DFT results

bare W(110) against amorphous Si3N4 having 4.3 NH2 and 4.3 NH sites per nm², initial uptake of MoCl5 after the inhibitor 1,3-dimethylimidazol-2-ylidene (100 Pa; a layer with a one-molecule gap in each cell wherever it stays), p_precursor = 10 Pa by transition-state theory on rev-vdW-DF2//r²SCAN+rVV10 (no better than guessing on published processes) (remark: this method missed its lab check on sticking probabilities; first steps on ideal surfaces, not a film's selectivity; one patch of a glass that a learned potential made; the slab has a lower form; this approach missed its lab check on selectivity; uptake on Si3N4 may be too high; uptake on W(110) may be too high) → log10 of the uptake rate ratio of W(110) to Si3N4 at 250 °C 0.0, log10 of the uptake rate ratio of W(110) to Si3N4 at 400 °C 0.5